First-principles data

BaSrPb4 (P2/m) was studied in PBEsol, where its volume equals 35 Å³ per atom.
CdPt$_{4}$U (No. 216) was studied in HSE06 (remark: not the ground state), where its calculated bandgap energy equals 0.0 eV.
Within r2SCAN, Co$_{2}$La$_{2}$Mg (No. 65) (+2.4% uniaxial strain along [001], other dimensions held) is found to have a magnetic moment per atom of 0.4 Bohr magnetons per atom.
Within PBEsol, ZrRb$_{2}$I$_{3}$Br$_{3}$ (No. 166) (at 1 GPa) is found to have a calculated E$_{g}$ (direct) of 1.642 eV.
Within PBEsol, V$_{8}$N (No. 136) is found to have a formation enthalpy of -0.4 eV per atom.
Within PET-MAD-S 1.6 (machine-learned potential), Na$_{2}$RbP (No. 160) is found to have a softest optical mode frequency at q = 0 (negative if unstable) of 55.20 cm⁻¹.
Within SevenNet-0 (machine-learned potential), AuSrO$_{2}$ (No. 65) is found to have a shear modulus (VRH average) of 29.08 GPa, a Young's modulus (Voigt–Reuss–Hill average) of 78.66 GPa, a Poisson's ratio (Hill) of 0.353, a polycrystalline longitudinal sound velocity of 3.979 km/s, a S-wave velocity of the polycrystalline material of 1.898 km/s and a Debye temperature from elastic constants of 250.7 K.
Within SOGGA, Pb7SnTe8 (Fm-3m) is found to have a calculated bandgap energy of 0.2 eV.
Within r2SCAN, CdMg$_{4}$S$_{3}$Se$_{2}$ (No. 160) is found to have a m$_{e}$* of 0.35 m_0.
Within PET-MAD-S 1.6 (machine-learned potential), Pb$_{3}$Ge$_{2}$Sn (No. 119) (-0.75% biaxial strain in the (001) plane) is found to have a volume of 34 Å³ per atom.
HfAg$_{3}$H$_{7}$ (No. 42) was studied in HSE06, where its calculated bandgap energy equals 1.1 eV.
Within r2SCAN, AgGa6Sn (P4/mmm) is found to have an a-axis lattice constant of 4.337 Å, a unit-cell edge length c of 8.091 Å, a ρ of 7.036 g cm⁻³ and an average nearest-neighbour interatomic distance of 2.919 Å.
Within sX-LDA, O (oxygen) (No. 136) (at 6 GPa) (remark: doubtful: the result may have an error that comes from the set-up or the analysis) is found to have an optical transition energy (median) of 19.57 eV.
Within SCAN0, SnAg$_{2}$S$_{2}$Te (No. 36) is found to have a calculated bandgap energy of 2.0 eV.
Within PBEsol, LiGe$_{2}$P$_{3}$ (No. 9) (remark: doubtful: it relaxed to a cell whose proportions differ from the given one's by over 8%) is found to have a volume of 20 Å³ per atom.
Within HISS, MnMg$_{2}$PN$_{4}$ (No. 42) is found to have a volume of 11 Å³ per atom.
Within MS-B86bl, CuSrS$_{2}$ (No. 123) is found to have a volume of 22 Å³ per atom.
C$_{2}$Cl$_{4}$N$_{3}$P (No. 63) (+0.5% biaxial strain in the (001) plane) was studied in HSE06+D3 (remark: doubtful), where its m$_{e}$* equals 4.74 m_0.
GaPd$_{6}$ (No. 148) was studied in MACE-MPA-0 (machine-learned potential) (remark: doubtful: the cell is unstable against strain in DFT), where its C$_{11}$ equals 231.3 GPa, its C$_{12}$ equals 128.3 GPa, its C$_{13}$ equals 92.39 GPa, its C$_{33}$ equals 230.8 GPa and its C$_{44}$ equals 17.96 GPa.
WFeCl$_{7}$ (No. 1) was studied in r²SCAN+D3(BJ), where its formation enthalpy equals -1.0 eV per atom.
Au$_{6}$Ge$_{5}$ (No. 12) (on the lattice of Au6Sn5) was studied in HSE06, where its calculated bandgap energy equals 0.0 eV.
BaCaTa2O6 (P4/mmm) was studied in mBEEF, where its formation enthalpy equals -3.0 eV per atom.
BeCAs$_{2}$ (No. 122) was studied in PET-OMat-S (machine-learned potential), where its compression modulus equals 91 GPa.
GeS$_{3}$ (No. 11) was studied in r²SCAN+rVV10, where its ρ equals 3.224 g cm⁻³, its average nearest-neighbour interatomic distance equals 2.178 Å, its a-axis lattice constant equals 5.373 Å, its b-axis lattice constant equals 3.714 Å, its unit-cell edge length c equals 9.037 Å and its interaxial angle β in the conventional cell equals 105.4 degrees. Measurements on GeS3 (amorphous) find a density of 2.5 g/cm³.